Computed values

1. amorphous In-Zn oxide (In:Zn = 1:3), Zn atom (neighbours O at 1.94, 1.95, 2.03 and 2.04 Å; H at 1.85 Å; nearest metal In at 2.85 Å; 1.85 Å from the defect) at interstitial H (charge 0; as H on metal; nearest metals Zn at 1.8 Å, Zn at 2.0 Å, In at 2.3 Å, In at 3.0 Å and Zn at 3.1 Å): LAK on r²SCAN geometries (remark: a learned potential made the glass; the structure isn't a minimum in HSE06; the isotropic part lacks core polarization; this form is never the stable one in HSE06) Fermi contact term a_iso for ⁶⁷Zn -42.8 MHz, smallest-magnitude principal component of the zinc-67 hyperfine interaction -35.1 MHz, ⁶⁷Zn hyperfine principal value (intermediate in magnitude) -39.2 MHz, ⁶⁷Zn hyperfine principal value (largest in magnitude) -54.1 MHz
2. a-InGaZnO (In:Ga:Zn = 1:3:6), Zn atom (neighbours O at 1.87, 1.96, 2.01 and 2.08 Å; nearest metal Zn at 2.93 Å; 3.71 Å from the defect) at interstitial H (charge 0; as H on metal; nearest metals Zn at 1.7 Å, Zn at 1.7 Å, Zn at 2.8 Å, Zn at 3.0 Å and Zn at 3.1 Å): r²SCAN (remark: a learned potential made the glass; the structure isn't a minimum in HSE06; the isotropic part lacks core polarization; this form is never the stable one in HSE06) Fermi contact term a_iso for ⁶⁷Zn -8.2 MHz, smallest-magnitude principal component of the zinc-67 hyperfine interaction -7.3 MHz, ⁶⁷Zn hyperfine principal value (intermediate in magnitude) -8.0 MHz, ⁶⁷Zn hyperfine principal value (largest in magnitude) -9.3 MHz
3. Ga-Zn-O in the amorphous phase (Ga:Zn at. ratio 1:1), Zn atom (neighbours O at 1.85 and 2.00 Å; nearest metal Ga at 2.71 Å; 2.17 Å from the defect) with the most spin in its sphere at an O vacancy (charge +1; the missing O was bonded to 2 Ga and 1 Zn; nearest metals Ga at 1.9 Å, Zn at 2.2 Å, Ga at 2.9 Å, Ga at 3.0 Å and Ga at 3.6 Å): HSE06 on r²SCAN geometries (remark: not checked against measurements; a learned potential made the glass; the isotropic part lacks core polarization; this form is never the stable one in HSE06) Fermi contact term a_iso for ⁶⁷Zn 379 MHz, smallest-magnitude principal component of the zinc-67 hyperfine interaction 367 MHz, ⁶⁷Zn hyperfine principal value (intermediate in magnitude) 369 MHz, ⁶⁷Zn hyperfine principal value (largest in magnitude) 401 MHz
4. reduced-density amorphous InGaZnO4 (ρ = 5.53 g cm⁻³), Zn atom (neighbours O at 1.84 and 1.86 Å; nearest metal Ga at 2.56 Å; 1.8 Å from the defect) at an O vacancy (charge +1; the missing O was bonded to 2 Ga and 2 Zn; nearest metals Zn at 1.8 Å, Ga at 2.1 Å, Ga at 2.4 Å, Zn at 2.6 Å and Ga at 3.1 Å): LAK on r²SCAN geometries (remark: not checked against measurements; a learned potential made the glass; the isotropic part lacks core polarization; this form is never the stable one in HSE06) Fermi contact term a_iso for ⁶⁷Zn 177 MHz, smallest-magnitude principal component of the zinc-67 hyperfine interaction 159 MHz, ⁶⁷Zn hyperfine principal value (intermediate in magnitude) 171 MHz, ⁶⁷Zn hyperfine principal value (largest in magnitude) 199 MHz